Computed values

ordered TiSn0.5Si0.5O4 [I-4m2, no. 119] by PBEsol => hole mass (harmonic mean over directions) 1.389 m_e, highest zone-centre vibration of the computed cell 928.6 cm⁻¹
GeHfN2O [Cm] by PBE (remark: doubtful) => hole mass (harmonic mean over directions) 2.246 m_e
B12GeC2 [Cm, no. 8] by PBEsol (remark: doubtful) => hole mass (harmonic mean over directions) 0.696 m_e
1T-HfS2, 2D form, 4-layer by PBE+D3(BJ) => hole mass (harmonic mean over directions) 2.437 m_e
GeBiSbTe4 [Cm, no. 8] by r2SCAN => hole mass (harmonic mean over directions) 0.373 m_e
W2Mo2TeS3Se4 [Pm] by optB88-vdW => hole mass (harmonic mean over directions) 0.993 m_e
HfTi2Ni3Sn3 [Imm2, no. 44] by PBE => hole mass (harmonic mean over directions) 0.812 m_e
Sb2SSeTe [R3m] by LDA (remark: doubtful: the gap is so narrow that the bands may be inverted) => hole mass (harmonic mean over directions) 0.126 m_e
ordered Ge0.5Si0.5SO [C2, no. 5] by PBE => hole mass (harmonic mean over directions) 1.292 m_e
ordered BiSbSe0.25S1.25Te1.5 [Pm, no. 6] by LDA => hole mass (harmonic mean over directions) 0.211 m_e
Ga5P2As3 [Imm2] by WC => hole mass (harmonic mean over directions) 0.146 m_e
In2GeSiO7 [Cm] by PBE (remark: doubtful) => hole mass (harmonic mean over directions) 2.485 m_e